Ag2CdS2Se2Si (110) surface (Fmm2, no. 42), 11.3 Å slab by optPBE-vdW => electron affinity 5.08 eV
F6MgPb (11-20) surface (R-3, no. 148), 13.3 Å slab by DFT (r2SCAN) => electron affinity 6.41 eV
ordered In0.2Ga0.8As0.2Sb0.8 (010) surface (Cm, no. 8), 8.6 Å slab by DFT (PBEsol) => electron affinity 3.96 eV
La2N4W (001) surface (Fddd, no. 70), 6.6 Å slab by BEEF-vdW => electron affinity 3.78 eV